Calculated properties

## Mo(110) slab with a p(2×1) array of O adatoms in threefold-coordinated hollows (½ monolayer), surface Mo atom (bonded to 2 O, H and 10 Mo; 1.1 Å below the adsorbate-free surface's top heavy atom) beside the adsorbed product of the step NH3 → NH2* + H* (NH3 dissociates at a bond to H), surface concentration Γ = 0.89 nm⁻²
r²SCAN+rVV10 results
remark: the product may have lower forms
shortest Mo–O bond length: 2.04 angstrom
maximum Mo–O bond length: 2.06 angstrom
d_Mo-H: 2.06 angstrom
Mo-Mo bond length (min): 2.64 angstrom
maximum Mo–Mo bond length: 3.17 angstrom